HfTe<sub>6</sub>TiZr [P3m1], neutral V<sub>Te</sub> (site 1 of 6), 36-atom simulation cell by optB88-vdW → D(E) averaged from about 0.4 eV below to about 0.4 eV above E<sub>F</sub> 0.478 states/eV per atom
BaGaNiPd [R3m], (11-20)-oriented surface, film thickness 4.3 Å by PBEsol → E<sub>vac</sub> − E<sub>F</sub> 3.52 eV
Bi<sub>2</sub>PSn<sub>4</sub> [R-3m], (10-11)-oriented surface, film thickness 3.7 Å by TM (remark: doubtful: it includes the strain energy of another functional's geometry) → surface formation energy 0.58 J m⁻²
Mo3IrPt2 [P2/m], (100) surface, 9.7 Å film by BEEF-vdW → D(E) averaged from about 0.2 eV below to about 0.2 eV above E<sub>F</sub> 0.833 states/eV per atom
ClHOSr [P6<sub>3</sub>mc], (11-20)-oriented surface, film thickness 4.1 Å by r2SCAN → electron affinity 1.47 eV
MgPSe<sub>3</sub> [R-3], 2D slab, 2-layer-thick film by rVV10 (remark: doubtful: two programs disagree under rVV10) → conduction-band effective mass 0.40 m₀
EuGa<sub>4</sub> [I4/mmm], neutral Ga<sub>i</sub>, 25-atom simulation cell, Ga-rich chemical potentials by MACE-MPA-0 (machine-learned potential) → E<sub>f</sub> 2.42 eV
HfNSnZn [Cmcm] by r2SCAN → theoretical energy gap 0.00 eV